Simulation summary

C18H15IF3NO (space group P1) by r2SCAN+rVV10 (remark: doubtful) → hole mass (harmonic mean over directions) 2.976 m_e
monoclinic Br1 C5 F2 I2 N1 (space group P2₁/c, #14) by r2SCAN+D3(BJ) → hole mass (harmonic mean over directions) 3.133 m_e
C7H6N4Te3 (space group P-1) by LDA → hole mass (harmonic mean over directions) 1.459 m_e
triclinic Nb1 O6 Ta3 (space group P-1, #2), ε = +2.4% along [100], all other strain components zero by r2SCAN → hole mass (harmonic mean over directions) 1.281 m_e, energy relative to the unstrained cell 6.636 meV/atom, uniaxial stress, positive in tension 6.648 GPa
NaPtO6I (space group P312) by r2SCAN → hole mass (harmonic mean over directions) 3.434 m_e
monoclinic Mg2 O4 Sn1 (space group C2/m, #12), +1.5% [100] uniaxial strain by PBEsol → hole mass (harmonic mean over directions) 2.452 m_e, energy relative to the unstrained cell 1.195 meV/atom, uniaxial stress, positive in tension 2.448 GPa
C2Br3N (space group P21/c), at 1.5 GPa by HISS+SOC (remark: doubtful) → hole mass (harmonic mean over directions) 2.368 m_e
tetragonal Al1 Mg1 Sc1 Te4 (space group I-4, #82), +1% [110] uniaxial strain by r2SCAN (remark: doubtful) → hole mass (harmonic mean over directions) 0.978 m_e
trigonal Ba3 Nb2 O9 Sr1 (space group P-3m1, #164), +6.75% [0001]/[11-20] shear strain by MGGAC (remark: doubtful) → hole mass (harmonic mean over directions) 2.124 m_e
trigonal Ge2 S2 Sn1 Te1 (space group P3m1, #156) by LDA → hole mass (harmonic mean over directions) 0.471 m_e
tetragonal Ca1 F1 Li1 Se1 (space group P4/nmm, #129) by r2SCAN (remark: doubtful) → hole mass (harmonic mean over directions) 0.809 m_e
monoclinic Ga₂S₃, +3.6% biaxial (001) strain at constant perpendicular cell length by r2SCAN → hole mass (harmonic mean over directions) 1.453 m_e, energy relative to the unstrained cell 11.67 meV/atom, mean in-plane stress, positive in tension 2.324 GPa
triclinic Br1 Cd2 Cl3 O4 Pb4 (space group P1, #1), -1.5% biaxial strain parallel to (010) by rVV10 → hole mass (harmonic mean over directions) 1.139 m_e, energy relative to the unstrained cell 2.655 meV/atom, mean in-plane stress, positive in tension -1.272 GPa
hexagonal N2 W1 Zn1 (space group P6₃/mmc, #194) by LDA (remark: doubtful: the gap is so narrow that the bands may be inverted) → hole mass (harmonic mean over directions) 0.663 m_e
rhombohedral Ni1 Pt1 Si2 Zr2 (space group R3m, #160) by PBEsol → hole mass (harmonic mean over directions) 0.870 m_e
tetragonal Co2 Ge1 Nb2 Si1 (space group P-4m2, #115) by PBEsol (remark: doubtful) → hole mass (harmonic mean over directions) 0.557 m_e
triclinic C₁₈H₁₄O₂S₂ (space group P-1, #2), at a pressure of 1 GPa by r2SCAN+D3(BJ) → hole mass (harmonic mean over directions) 1.452 m_e
monoclinic H₈NC₃Cl (space group P2₁/c, #14), +2.4% [010] uniaxial strain by LDA → hole mass (harmonic mean over directions) 2.938 m_e
monoclinic ZrO₂ by LAK (remark: doubtful) → hole mass (harmonic mean over directions) 2.569 m_e
cubic Pb3 Se4 Zn1 (space group P-43m, #215) by LMBJ → hole mass (harmonic mean over directions) 0.626 m_e
monoclinic Br1 I2 (space group C2, #5), +0.5% [100] uniaxial strain by SOGGA (remark: doubtful) → hole mass (harmonic mean over directions) 0.970 m_e
KBeP (space group P63/mmc) by optPBE-vdW → hole mass (harmonic mean over directions) 0.429 m_e
orthorhombic Ag1 H1 S1 (space group Pmc2₁, #26) by LDA → hole mass (harmonic mean over directions) 0.597 m_e
trigonal Ge1 Hf1 O8 Si2 (space group P3, #143), -0.8% biaxial strain parallel to (0001) by r2SCAN → hole mass (harmonic mean over directions) 2.406 m_e, energy relative to the unstrained cell 0.566 meV/atom, mean in-plane stress, positive in tension -0.341 GPa